Formula  Space group  System  Method  Remark  Electron band mass [mₑ]
Br1 O3  -  nanosheet  revPBE+D3(BJ)  -  3.01
cesium manganese nickel fluoride Cs4MnNi3F12  No. 166  -  GGA-PBE  doubtful  8.90
CsBr  Fm-3m  on the lattice of CsCl  DFT-LDA  -  0.33
magnesium yttrium arsenide Mg3Y2As4  No. 215  +1.5% biaxial strain in (001), no Poisson relaxation  DFT-LDA  -  0.42
Mg1 O4 Si1 Zn1  No. 24  shear strain of +3% between the [010] and [100] directions  PBEsol+D3  -  0.37
Mg7 Pb1 Se6 Te2  No. 38  [001] axis strained uniaxially by -1.2%  GGA-PBEsol  -  0.53
gallium lutetium oxide Ga3LuO6  No. 8  -  r2SCAN meta-GGA  -  0.29
CrF2  P21/c  -  LAK  -  2.54